Relaxed structures from a DFT study of CH3C(O)CC(CH3)O adsorbed on Mo(110) precovered with 11.4 O per nm²

They can include metastable forms and reference structures, such as a clean host or a free molecule. Learned potentials proposed many of the starting structures, and made any amorphous part.

A slab (C5H6Mo100O22), relaxed in rev-vdW-DF2 with the first 50 atoms held:
133
Lattice="13.6343 0 0 -4.5448 12.8545 0 0 0 25" pbc="T T F"
Mo 0 0 6
Mo 2.727 0 6
Mo 5.454 0 6
Mo 8.181 0 6
Mo 10.907 0 6
Mo -0.909 2.571 6
Mo 1.818 2.571 6
Mo 4.545 2.571 6
Mo 7.272 2.571 6
Mo 9.998 2.571 6
Mo -1.818 5.142 6
Mo 0.909 5.142 6
Mo 3.636 5.142 6
Mo 6.363 5.142 6
Mo 9.089 5.142 6
Mo -2.727 7.713 6
Mo 0 7.713 6
Mo 2.727 7.713 6
Mo 5.454 7.713 6
Mo 8.181 7.713 6
Mo -3.636 10.284 6
Mo -0.909 10.284 6
Mo 1.818 10.284 6
Mo 4.545 10.284 6
Mo 7.272 10.284 6
Mo 0.909 1.286 8.226
Mo 3.636 1.286 8.226
Mo 6.363 1.286 8.226
Mo 9.089 1.286 8.226
Mo 11.816 1.286 8.226
Mo 0 3.856 8.226
Mo 2.727 3.856 8.226
Mo 5.454 3.856 8.226
Mo 8.181 3.856 8.226
Mo 10.907 3.856 8.226
Mo -0.909 6.427 8.226
Mo 1.818 6.427 8.226
Mo 4.545 6.427 8.226
Mo 7.272 6.427 8.226
Mo 9.999 6.427 8.226
Mo -1.818 8.998 8.226
Mo 0.909 8.998 8.226
Mo 3.636 8.998 8.226
Mo 6.363 8.998 8.226
Mo 9.089 8.998 8.226
Mo -2.727 11.569 8.226
Mo 0 11.569 8.226
Mo 2.727 11.569 8.226
Mo 5.454 11.569 8.226
Mo 8.181 11.569 8.226
Mo 2.741 0.029 10.448
Mo 1.843 2.579 10.428
Mo 10.015 2.552 10.447
Mo 9.11 5.104 10.434
Mo 11.779 5.207 10.427
Mo 5.488 7.615 10.436
Mo -0.006 7.729 10.442
Mo 4.56 10.188 10.439
Mo -0.895 10.317 10.445
Mo 3.667 12.776 10.443
Mo 13.618 0.032 10.508
Mo 4.569 2.55 10.463
Mo 7.308 2.495 10.463
Mo -0.923 2.62 10.477
Mo 0.895 5.149 10.472
Mo 3.655 5.107 10.459
Mo 6.396 5.057 10.464
Mo 2.723 7.67 10.457
Mo 8.226 7.655 10.457
Mo -2.717 7.772 10.481
Mo 7.314 10.237 10.488
Mo -3.638 10.323 10.49
Mo 1.817 10.261 10.463
Mo 0.931 12.84 10.461
Mo 6.404 12.82 10.485
Mo 9.178 0.882 12.642
Mo -0.003 3.916 12.583
Mo 10.87 4.191 12.632
Mo 1.883 6.46 12.64
Mo 6.524 8.601 12.634
Mo 3.796 8.866 12.65
Mo 6.467 1.142 12.728
Mo 3.733 1.287 12.707
Mo 0.976 1.421 12.669
Mo 8.316 3.513 12.659
Mo 5.569 3.707 12.728
Mo 2.78 3.863 12.698
Mo 7.442 6.034 12.659
Mo 4.634 6.287 12.723
Mo -0.875 6.432 12.747
Mo 9.985 6.896 12.744
Mo 0.987 9.005 12.689
Mo -1.616 9.112 12.726
Mo 5.552 11.171 12.652
Mo 2.816 11.41 12.717
Mo 0.111 11.571 12.714
Mo -2.615 11.714 12.67
Mo 11.699 1.651 12.793
Mo 9.039 9.434 12.818
Mo 8.054 11.97 12.943
O 10.069 2.542 13.66
O 9.17 5.176 13.677
O 8.164 7.756 13.651
O 7.137 10.274 13.737
O 6.253 12.788 13.713
O 7.789 0.16 13.915
O 5.023 0.318 13.916
O 2.263 0.489 13.88
O 13.116 0.82 13.901
O 6.9 2.748 13.921
O 4.087 2.916 13.898
O 1.265 3.103 13.869
O -1.249 4.807 13.903
O 5.983 5.343 13.903
O 3.132 5.496 13.878
O 5.053 7.914 13.877
O 4.137 10.423 13.894
O 1.394 10.565 13.923
O -1.349 10.756 13.896
O 9.547 11.03 13.887
O 10.686 8.276 14.226
O 1.72 7.822 14.273
C -0.658 7.872 14.366
C 0.565 7.216 14.735
C -1.963 7.468 14.783
H 0.152 5.408 15.854
H 1.838 5.981 15.911
C 0.788 6.3 15.903
H 10.134 6.535 15.926
H -1.933 5.702 16.03
C 11.221 6.684 15.977
H 0.574 6.838 16.84
H -2.182 7.247 16.896

A slab (C5H6Mo100O22), relaxed in rev-vdW-DF2 with the first 50 atoms held:
133
Lattice="13.6343 0 0 -4.5448 12.8545 0 0 0 25" pbc="T T F"
Mo 0 0 6
Mo 2.727 0 6
Mo 5.454 0 6
Mo 8.181 0 6
Mo 10.907 0 6
Mo -0.909 2.571 6
Mo 1.818 2.571 6
Mo 4.545 2.571 6
Mo 7.272 2.571 6
Mo 9.998 2.571 6
Mo -1.818 5.142 6
Mo 0.909 5.142 6
Mo 3.636 5.142 6
Mo 6.363 5.142 6
Mo 9.089 5.142 6
Mo -2.727 7.713 6
Mo 0 7.713 6
Mo 2.727 7.713 6
Mo 5.454 7.713 6
Mo 8.181 7.713 6
Mo -3.636 10.284 6
Mo -0.909 10.284 6
Mo 1.818 10.284 6
Mo 4.545 10.284 6
Mo 7.272 10.284 6
Mo 0.909 1.286 8.226
Mo 3.636 1.286 8.226
Mo 6.363 1.286 8.226
Mo 9.089 1.286 8.226
Mo 11.816 1.286 8.226
Mo 0 3.856 8.226
Mo 2.727 3.856 8.226
Mo 5.454 3.856 8.226
Mo 8.181 3.856 8.226
Mo 10.907 3.856 8.226
Mo -0.909 6.427 8.226
Mo 1.818 6.427 8.226
Mo 4.545 6.427 8.226
Mo 7.272 6.427 8.226
Mo 9.999 6.427 8.226
Mo -1.818 8.998 8.226
Mo 0.909 8.998 8.226
Mo 3.636 8.998 8.226
Mo 6.363 8.998 8.226
Mo 9.089 8.998 8.226
Mo -2.727 11.569 8.226
Mo 0 11.569 8.226
Mo 2.727 11.569 8.226
Mo 5.454 11.569 8.226
Mo 8.181 11.569 8.226
Mo 7.291 2.541 10.446
Mo 10.039 2.487 10.447
Mo -1.8 5.138 10.422
Mo 9.119 5.055 10.442
Mo -2.693 7.687 10.436
Mo -0.018 7.766 10.435
Mo -4.484 12.811 10.444
Mo 2.725 0.047 10.465
Mo 5.457 0.023 10.474
Mo -0.853 2.542 10.495
Mo 1.825 2.596 10.474
Mo 4.555 2.598 10.454
Mo 6.38 5.114 10.453
Mo 0.898 5.169 10.457
Mo 3.632 5.159 10.461
Mo 8.222 7.621 10.453
Mo 2.707 7.725 10.49
Mo 5.471 7.674 10.468
Mo -3.585 10.247 10.453
Mo 4.564 10.243 10.472
Mo 7.316 10.194 10.457
Mo -0.918 10.335 10.456
Mo 1.808 10.303 10.486
Mo 3.66 12.818 10.457
Mo 6.429 12.773 10.47
Mo 12.007 0.965 12.626
Mo -0.073 4.066 12.646
Mo -0.924 6.644 12.647
Mo 8.338 11.154 12.638
Mo 9.216 1.086 12.705
Mo 6.481 1.26 12.701
Mo 3.717 1.417 12.731
Mo 10.951 3.45 12.674
Mo 8.273 3.655 12.702
Mo 5.542 3.835 12.706
Mo 2.772 4.017 12.69
Mo 10.091 5.993 12.67
Mo 7.39 6.235 12.711
Mo 4.632 6.398 12.715
Mo 1.808 6.597 12.668
Mo 9.236 8.557 12.666
Mo 6.496 8.815 12.725
Mo 3.743 8.976 12.715
Mo -1.789 9.218 12.71
Mo 0.888 9.152 12.708
Mo 5.601 11.4 12.731
Mo 2.846 11.547 12.703
Mo -2.698 11.737 12.674
Mo 1.013 1.521 12.808
Mo -0.004 11.731 12.758
O -1.665 4.973 13.643
O -2.626 7.544 13.645
O 13.573 0.013 13.675
O 9.956 10.184 13.681
O 1.219 3.234 13.85
O 10.603 0.183 13.874
O 7.773 0.302 13.911
O 5.075 0.515 13.909
O 9.615 2.701 13.92
O 6.839 2.876 13.911
O 4.094 3.071 13.887
O 8.705 5.267 13.913
O 5.929 5.452 13.906
O 3.097 5.653 13.874
O 7.82 7.845 13.913
O 5.033 8.028 13.911
O 2.211 8.186 13.862
O 6.928 10.431 13.911
O 4.143 10.597 13.91
O 1.372 10.75 13.872
O 2.433 1.051 14.453
C -1.398 11.656 14.567
O -0.949 9.354 14.68
C -2.057 12.753 15.119
C -0.975 10.497 15.278
H 0.622 0.097 16.091
C -2.875 12.742 16.365
H 0.755 10.423 16.453
C -0.331 10.548 16.621
H -2.834 11.781 16.887
H 2.002 0.702 17.027
H -0.492 11.5 17.135
H -0.667 9.703 17.238

A slab (C5H6Mo100O22), relaxed in rev-vdW-DF2 with the first 50 atoms held:
133
Lattice="13.6343 0 0 -4.5448 12.8545 0 0 0 25" pbc="T T F"
Mo 0 0 6
Mo 2.727 0 6
Mo 5.454 0 6
Mo 8.181 0 6
Mo 10.907 0 6
Mo -0.909 2.571 6
Mo 1.818 2.571 6
Mo 4.545 2.571 6
Mo 7.272 2.571 6
Mo 9.998 2.571 6
Mo -1.818 5.142 6
Mo 0.909 5.142 6
Mo 3.636 5.142 6
Mo 6.363 5.142 6
Mo 9.089 5.142 6
Mo -2.727 7.713 6
Mo 0 7.713 6
Mo 2.727 7.713 6
Mo 5.454 7.713 6
Mo 8.181 7.713 6
Mo -3.636 10.284 6
Mo -0.909 10.284 6
Mo 1.818 10.284 6
Mo 4.545 10.284 6
Mo 7.272 10.284 6
Mo 0.909 1.286 8.226
Mo 3.636 1.286 8.226
Mo 6.363 1.286 8.226
Mo 9.089 1.286 8.226
Mo 11.816 1.286 8.226
Mo 0 3.856 8.226
Mo 2.727 3.856 8.226
Mo 5.454 3.856 8.226
Mo 8.181 3.856 8.226
Mo 10.907 3.856 8.226
Mo -0.909 6.427 8.226
Mo 1.818 6.427 8.226
Mo 4.545 6.427 8.226
Mo 7.272 6.427 8.226
Mo 9.999 6.427 8.226
Mo -1.818 8.998 8.226
Mo 0.909 8.998 8.226
Mo 3.636 8.998 8.226
Mo 6.363 8.998 8.226
Mo 9.089 8.998 8.226
Mo -2.727 11.569 8.226
Mo 0 11.569 8.226
Mo 2.727 11.569 8.226
Mo 5.454 11.569 8.226
Mo 8.181 11.569 8.226
Mo 7.307 2.487 10.449
Mo 1.825 2.596 10.449
Mo 9.114 5.114 10.444
Mo 0.91 5.162 10.42
Mo 11.786 5.199 10.449
Mo 5.489 7.617 10.446
Mo -0.008 7.731 10.441
Mo 8.203 7.662 10.427
Mo -2.728 7.76 10.421
Mo 4.568 10.192 10.427
Mo -0.89 10.31 10.45
Mo 3.669 12.769 10.432
Mo -0.01 0.036 10.517
Mo 2.738 0.026 10.451
Mo 4.558 2.545 10.463
Mo 10.048 2.542 10.492
Mo -0.923 2.618 10.528
Mo 3.655 5.112 10.453
Mo 6.391 5.054 10.459
Mo 2.729 7.676 10.482
Mo 7.325 10.239 10.48
Mo -3.631 10.319 10.459
Mo 1.824 10.252 10.456
Mo 0.925 12.831 10.462
Mo 6.409 12.817 10.476
Mo 9.178 0.88 12.632
Mo 0.018 4.013 12.631
Mo 7.427 6.036 12.65
Mo 1.879 6.397 12.63
Mo 9.948 6.796 12.636
Mo 6.535 8.58 12.646
Mo -1.757 9.157 12.629
Mo 5.568 11.163 12.622
Mo 6.456 1.118 12.718
Mo 3.731 1.27 12.714
Mo 0.992 1.417 12.685
Mo 8.273 3.462 12.651
Mo 5.546 3.698 12.723
Mo 2.77 3.857 12.707
Mo 4.655 6.258 12.712
Mo -0.868 6.556 12.658
Mo 3.84 8.872 12.683
Mo 1.012 8.968 12.735
Mo 2.832 11.403 12.704
Mo 0.12 11.546 12.717
Mo -2.615 11.693 12.671
Mo 10.79 4.252 12.769
Mo 9.035 9.437 12.784
Mo 8.055 11.995 12.945
Mo 11.677 1.711 12.973
O 8.296 7.752 13.644
O 9.883 2.527 13.71
O 9.16 5.136 13.685
O 7.15 10.271 13.705
O 6.272 12.826 13.713
O 7.784 0.153 13.905
O 5.014 0.299 13.924
O 2.266 0.456 13.886
O 6.869 2.732 13.915
O 4.077 2.897 13.904
O 1.278 3.097 13.872
O 12.211 3.446 13.905
O 5.989 5.324 13.908
O 3.127 5.491 13.886
O 5.106 7.891 13.891
O 4.162 10.458 13.912
O 1.409 10.578 13.925
O -1.35 10.66 13.886
O 9.544 11.021 13.881
O 13.153 0.802 13.951
O -2.141 7.577 14.15
O 2.356 8.004 14.088
C 0.157 7.487 14.39
C -1.089 7.007 14.854
C 1.308 7.97 14.973
H 11.344 5.548 15.854
C -1.402 6.17 16.041
H 1.841 9.594 16.211
H -0.555 5.516 16.288
C 1.541 8.538 16.317
H 2.369 8 16.804
H -1.621 6.814 16.911
H 0.639 8.473 16.937

A slab (C5H6Mo100O22), relaxed in rev-vdW-DF2 with the first 50 atoms held:
133
Lattice="13.6343 0 0 -4.5448 12.8545 0 0 0 25" pbc="T T F"
Mo 0 0 6
Mo 2.727 0 6
Mo 5.454 0 6
Mo 8.181 0 6
Mo 10.907 0 6
Mo -0.909 2.571 6
Mo 1.818 2.571 6
Mo 4.545 2.571 6
Mo 7.272 2.571 6
Mo 9.998 2.571 6
Mo -1.818 5.142 6
Mo 0.909 5.142 6
Mo 3.636 5.142 6
Mo 6.363 5.142 6
Mo 9.089 5.142 6
Mo -2.727 7.713 6
Mo 0 7.713 6
Mo 2.727 7.713 6
Mo 5.454 7.713 6
Mo 8.181 7.713 6
Mo -3.636 10.284 6
Mo -0.909 10.284 6
Mo 1.818 10.284 6
Mo 4.545 10.284 6
Mo 7.272 10.284 6
Mo 0.909 1.286 8.226
Mo 3.636 1.286 8.226
Mo 6.363 1.286 8.226
Mo 9.089 1.286 8.226
Mo 11.816 1.286 8.226
Mo 0 3.856 8.226
Mo 2.727 3.856 8.226
Mo 5.454 3.856 8.226
Mo 8.181 3.856 8.226
Mo 10.907 3.856 8.226
Mo -0.909 6.427 8.226
Mo 1.818 6.427 8.226
Mo 4.545 6.427 8.226
Mo 7.272 6.427 8.226
Mo 9.999 6.427 8.226
Mo -1.818 8.998 8.226
Mo 0.909 8.998 8.226
Mo 3.636 8.998 8.226
Mo 6.363 8.998 8.226
Mo 9.089 8.998 8.226
Mo -2.727 11.569 8.226
Mo 0 11.569 8.226
Mo 2.727 11.569 8.226
Mo 5.454 11.569 8.226
Mo 8.181 11.569 8.226
Mo 2.74 0.032 10.448
Mo 7.301 2.49 10.444
Mo 10.008 2.506 10.422
Mo 1.831 2.588 10.439
Mo 0.914 5.149 10.443
Mo 11.774 5.181 10.413
Mo 5.491 7.621 10.434
Mo -0.008 7.736 10.429
Mo 2.741 7.675 10.444
Mo 4.57 10.191 10.441
Mo 1.823 10.265 10.447
Mo 3.661 12.767 10.442
Mo 13.619 0.034 10.51
Mo 4.562 2.555 10.46
Mo 12.703 2.625 10.493
Mo 3.659 5.111 10.456
Mo 6.397 5.056 10.454
Mo 9.13 5.101 10.468
Mo 8.232 7.645 10.456
Mo 7.326 10.234 10.488
Mo -3.631 10.312 10.493
Mo -0.902 10.304 10.458
Mo 0.928 12.841 10.454
Mo 6.41 12.813 10.477
Mo -2.737 7.755 10.554
Mo 0.025 3.946 12.538
Mo 9.185 0.89 12.63
Mo 8.298 3.479 12.643
Mo 7.413 6.052 12.634
Mo -0.767 6.517 12.638
Mo 1.89 6.47 12.636
Mo 6.537 8.611 12.634
Mo 1.046 9.05 12.625
Mo 5.572 11.182 12.644
Mo 6.46 1.132 12.714
Mo 3.731 1.298 12.712
Mo 0.987 1.434 12.673
Mo 5.555 3.71 12.713
Mo 2.788 3.881 12.7
Mo 10.847 4.241 12.74
Mo 4.637 6.299 12.716
Mo 3.809 8.877 12.654
Mo 2.835 11.423 12.713
Mo 0.11 11.577 12.705
Mo -2.611 11.737 12.669
Mo 11.705 1.706 12.823
Mo -1.647 9.118 12.821
Mo 9.053 9.475 12.824
Mo 9.972 6.848 12.944
Mo 8.063 12.008 12.942
O 10.057 2.596 13.654
O 8.958 5.135 13.714
O 8.24 7.776 13.653
O 7.165 10.288 13.724
O 6.259 12.816 13.708
O 11.424 5.757 13.848
O 7.794 0.178 13.91
O 5.021 0.329 13.915
O 2.259 0.503 13.894
O 13.127 0.856 13.909
O 6.888 2.748 13.896
O 4.086 2.928 13.903
O 1.237 3.146 13.853
O 5.974 5.344 13.889
O 3.136 5.506 13.881
O 5.066 7.923 13.878
O 4.152 10.441 13.894
O 1.391 10.58 13.909
O -1.349 10.796 13.916
O 9.55 11.063 13.903
O 1.765 7.84 14.249
C -0.626 7.832 14.328
O 10.694 8.257 14.458
C 0.616 7.277 14.752
C -1.733 8.306 15.059
H 1.631 5.754 15.875
C 0.781 6.442 15.983
H -0.134 5.87 16.187
H -2.241 9.975 16.276
C -1.678 9.032 16.354
H -0.643 9.253 16.64
H 0.989 7.102 16.844
H -2.155 8.417 17.135
